1. Au2PdIn3Sn6 [Cm]: MACE-MPA-0 (machine-learned potential) lowest Γ-point phonon frequency excluding acoustic modes (imaginary reported as negative) 17.23 cm⁻¹
2. Bi2Pd [I4/mmm], -3.6% uniaxial strain along [110]: r²SCAN+rVV10 lowest Γ-point phonon frequency excluding acoustic modes (imaginary reported as negative) 26.22 cm⁻¹
3. cubic perovskite BaTiO3, -4.5% isotropic strain within the (001) plane: GGA-PBEsol lowest Γ-point phonon frequency excluding acoustic modes (imaginary reported as negative) -295.1 cm⁻¹
4. PbSnSbF [Amm2]: LDA (remark: doubtful) lowest Γ-point phonon frequency excluding acoustic modes (imaginary reported as negative) -126.4 cm⁻¹